Simulation summary

When NdRh6TlB2 (#225) is calculated with DFT (PBEsol) (remark: 4f moments left out), the net spin moment is 0.00 Bohr magnetons per atom.

When AgTcCl6 (P-1) is calculated with r²SCAN+rVV10, the net spin moment is 0.25 Bohr magnetons per atom.

We ran r2SCAN meta-GGA on AgHgSBr (Pmc2$_{1}$) and found that its net spin moment is 0.00 Bohr magnetons per atom.

We ran r²SCAN+rVV10 on La$_{3}$SbTe$_{3}$ (R3c) and found that its net spin moment is 0.00 Bohr magnetons per atom.